{"compound": "Ta₃CuAu₂Zn₆", "space_group": "Cmmm", "method": "r2SCAN meta-GGA", "Debye temperature from elastic wave velocities [K]": 288.8}
{"compound": "Sr₂GeO₂S₂", "space_group": "C2/m", "method": "r2SCAN meta-GGA", "Debye temperature from elastic wave velocities [K]": 369.5}
{"compound": "TiMo₅", "space_group": "Cmmm", "system": "on the lattice of HfMo5", "method": "r2SCAN meta-GGA", "Debye temperature from elastic wave velocities [K]": 421.5}
{"compound": "ordered Ge₁.₅Si₁.₅N₄", "space_group": "P-6", "method": "GAM", "Debye temperature from elastic wave velocities [K]": 737.4}
{"compound": "Al7PAs4Sb2", "space_group": "R3m", "method": "GGA-PBEsol", "Debye temperature from elastic wave velocities [K]": 356.1}
{"compound": "PtSi", "space_group": "C2/m", "method": "GGA-PBEsol", "Debye temperature from elastic wave velocities [K]": 219.4}
{"compound": "Sr₂RhAl", "space_group": "R3m", "method": "DFT-LDA", "Debye temperature from elastic wave velocities [K]": 125.5}
{"compound": "TiPt3Cu2", "space_group": "Cmmm", "method": "HSE06 hybrid DFT", "Debye temperature from elastic wave velocities [K]": 335.4}
{"compound": "Sc₂InS", "space_group": "R-3m", "method": "HSE06 hybrid DFT", "Debye temperature from elastic wave velocities [K]": 387.3}
{"compound": "Sc₂YS", "space_group": "R-3m", "method": "GGA-PBEsol", "Debye temperature from elastic wave velocities [K]": 316.3}
{"compound": "CoSnAl₂", "space_group": "Cmcm", "method": "GGA-PBEsol", "Debye temperature from elastic wave velocities [K]": 391.8}
{"compound": "ordered Si₀.₅Ge₀.₅", "space_group": "P3m1", "method": "GGA-PBEsol", "Debye temperature from elastic wave velocities [K]": 451.9}
{"compound": "hafnium sesquioxide", "space_group": "C2/m", "method": "r2SCAN meta-GGA", "Debye temperature from elastic wave velocities [K]": 354.2}
{"compound": "CdSnTe₂", "space_group": "P4/mmm", "method": "r2SCAN meta-GGA", "Debye temperature from elastic wave velocities [K]": 204.6}
{"compound": "Nb₄Ru₅Cu", "space_group": "C2/m", "method": "r2SCAN meta-GGA", "Debye temperature from elastic wave velocities [K]": 387.0}
{"compound": "ordered InP₀.₅As₀.₅", "space_group": "Pm", "method": "PET-MAD-S 1.6 (machine-learned potential)", "Debye temperature from elastic wave velocities [K]": 252.7}
{"compound": "CrMoPt₆", "space_group": "P-6m2", "method": "r2SCAN meta-GGA", "Debye temperature from elastic wave velocities [K]": 294.7}
{"compound": "CdZr₃Se", "space_group": "Cmcm", "method": "r2SCAN meta-GGA", "Debye temperature from elastic wave velocities [K]": 282.1}
{"compound": "Pt5Ga3", "space_group": "Pbam", "method": "GGA-PBEsol", "Debye temperature from elastic wave velocities [K]": 247.5}
{"compound": "CN", "space_group": "Pnnm", "method": "HSE06 hybrid DFT", "Debye temperature from elastic wave velocities [K]": 1815}
{"compound": "RbK₂Cu₃As₂", "space_group": "R-3m", "method": "GGA-PBEsol", "Debye temperature from elastic wave velocities [K]": 209.9}
{"compound": "GaAl₂P₃", "space_group": "P3m1", "method": "r2SCAN meta-GGA", "Debye temperature from elastic wave velocities [K]": 518.5}
{"compound": "BaLiSeF", "space_group": "P4/nmm", "method": "GGA-PBEsol", "Debye temperature from elastic wave velocities [K]": 281.3}
{"compound": "WIr2Co", "space_group": "Amm2", "method": "MACE-MPA-0 (machine-learned potential)", "Debye temperature from elastic wave velocities [K]": 437.9}